First-principles data

We ran DFT-LDA on TaWZrS6 [Cm] (remark: doubtful: it includes the strain energy of another functional's geometry) and found that its ΔHf is -1.30 eV per atom.
We ran r2SCAN meta-GGA on PbSnS3 [P4/mbm] and found that its atomic volume is 23.8 Å³ per atom.
When Ca2In [Pnma] is calculated with optB86b-vdW, the electronic density of states near the Fermi level (within about 0.4 eV) is 0.820 states/eV per atom.
We ran SevenNet-0 (machine-learned potential) on Zn3HgSe4 [Fmm2] (ordered, space group Aem2) and found that its ΔE relative to the Pmm2 configuration is -0.761 meV/atom.
We ran DFT (PBEsol) on Ni5B2 [Cmmm] and found that its softest optical mode frequency at q = 0 (negative if unstable) is 144.4 cm^-1.
When C6H12O6Re2S2 [P-1] (under an applied pressure of 8 GPa) is calculated with r2SCAN+rVV10 (remark: doubtful), the average electron effective mass is 1.95 mₑ.
When NbInF3 [Pm-3m] is calculated with DFT (PBEsol), the softest optical mode frequency at q = 0 (negative if unstable) is -33.88 cm^-1.
We ran WC on La3Cu [Imm2] (remark: doubtful: it includes the strain energy of another functional's geometry) and found that its relative energy vs. the Cmcm polymorph is 57.95 meV/atom.
We ran r2SCAN meta-GGA on Mg2TlSbN4 [Pmn21] and found that its atomic volume is 14.4 Å³ per atom.
When CoNi3SiGe [P-6m2] is calculated with HSE06 hybrid DFT (remark: doubtful: it includes the strain energy of another functional's geometry), the ΔHf is -0.25 eV per atom.
We ran DFT-LDA on Fe3C2 [Cmcm] and found that its electronic density of states near the Fermi level (within about 0.2 eV) is 0.664 states/eV per atom, its spin polarization near EF is -51.77 % and its maximum local spin moment is 1.588 μB.
We ran rev-vdW-DF2 on ReSSe [Pm] (on the lattice of WSSe) and found that its electronic density of states near the Fermi level (within about 0.4 eV) is 0.442 states/eV per atom.
We ran optB88-vdW on C3H12AlN [R3m] (under an applied pressure of 3 GPa) (remark: doubtful) and found that its directional harmonic mean hole mass ⟨1/mh*⟩⁻¹ is 2.410 mₑ.
We ran r2SCAN+rVV10 on C6H4BCl3N2Se [C2/m] (under an applied pressure of 6 GPa) and found that its calculated lowest direct band-gap energy E_dir is 1.319 eV.
When Na2AgBiS4 [P2] is calculated with AM05 (remark: doubtful: it includes the strain energy of another functional's geometry), the ΔHf is -0.50 eV per atom.
We ran r2SCAN meta-GGA on Ba3SSe2 [P-3m1] (+2% biaxial strain in the (11-20) plane) and found that its atomic volume is 36.4 Å³ per atom.
We ran revTPSS on θ-TaN [P-6m2] and found that its electronic density of states near the Fermi level (within about 0.2 eV) is 0.033 states/eV per atom.
We ran PBEsol+DMFT on TiZrTaSe6 [P3m1] (-3% (0001) biaxial strain) and found that its calculated band-gap energy is 0.00 eV.
When MgCd3Zn2Se6 [Cm] (-1% (001) biaxial strain) is calculated with sX-LDA, the calculated lowest direct band-gap energy E_dir is 1.694 eV.
When SiO2 [P6322] (ε_[1-100] = -3%, uniaxial) is calculated with r2SCAN meta-GGA, the uniaxial stress (tension positive) is -2.208 GPa.
We ran PET-OMat-S (machine-learned potential) on Cs4Ag4Tl4BiSb3 [R3m] and found that its elastic stiffness constant C44 is 8.11 GPa, its Poisson's ratio (Hill) is 0.286, its speed of sound (longitudinal, polycrystalline) is 2.176 km/s, its S-wave velocity of the polycrystalline material is 1.191 km/s and its elastic-constant Debye temperature TD is 117.4 K.
We ran HSE06 hybrid DFT on Hf4WS4Se6 [P3m1] and found that its calculated band-gap energy is 0.00 eV.
We ran PET-OMat-S (machine-learned potential) on HfZrVSe6 [P3m1] and found that its elastic stiffness constant C44 is 4.15 GPa, its Poisson's ratio (Hill) is 0.406, its speed of sound (longitudinal, polycrystalline) is 2.128 km/s, its S-wave velocity of the polycrystalline material is 0.848 km/s and its elastic-constant Debye temperature TD is 98.53 K.
When K2ScTlI6 [R3] is calculated with PET-MAD-S 1.6+D3(BJ) (machine-learned potential) (remark: without LO-TO splitting), the maximum zone-center phonon frequency (no LO-TO splitting) is 214 cm^-1.
We ran SevenNet-l3i5 (machine-learned potential) on Cu2CdGeTe4 [I-4] (-1.5% (001) biaxial strain) and found that its E(ε) − E(0) is 1.900 meV/atom and its mean in-plane stress σ∥ (positive = tensile) is -0.691 GPa.
When TiAuAg [I4mm] is calculated with r2SCAN meta-GGA, the ρ is 11.57 g cm⁻³, the avg. NN distance rNN is 2.803 Å, the lattice parameter a is 3.417 Å, the lattice parameter c is 8.671 Å and the mean Ti-site bond distance (CN = 10) is 2.828 Å.
We ran r2SCAN+rVV10 on Ca2LiIn3Al4 [P-4m2] and found that its ΔHf is -0.26 eV per atom.
We ran HSEsol on B2 PuSe and found that its magnetization M is 2.99 μB per atom.
We ran DFT (PBEsol) on a sheet of HfZrS2Te2 (+1.5% uniaxial strain in its plane, at right angles to a shortest lattice vector, other dimensions held) and found that its E(ε) − E(0) is 1.641 meV/atom and its uniaxial stress (tension positive) is 0.957 N/m.
We ran mBEEF on HfPdNi2Si4 [Pm] (ε_[001] = -1.2%, uniaxial) and found that its electronic density of states near the Fermi level (within about 0.2 eV) is 0.395 states/eV per atom.
We ran BEEF-vdW on Ta3NbFe4Co4Ga4 [P-43m] and found that its electronic density of states near the Fermi level (within about 0.4 eV) is 0.559 states/eV per atom, its spin polarization near EF is 64.60 % and its maximum local spin moment is 0.598 μB.
When InB3N2P2 [Pm] is calculated with PET-MAD-S 1.6 (machine-learned potential) (remark: without LO-TO splitting), the maximum zone-center phonon frequency (no LO-TO splitting) is 1168 cm^-1.